monoclinic palladium cobalt antimonide PdCoSb4 (P2_1/c)
functional: r2SCAN meta-GGA
mean Co–neighbor distance (6 nearest neighbors): 2.552 Å

MgYCo2Cu2 (Imm2)
functional: r2SCAN meta-GGA
mean Co–neighbor distance (6 nearest neighbors): 2.483 Å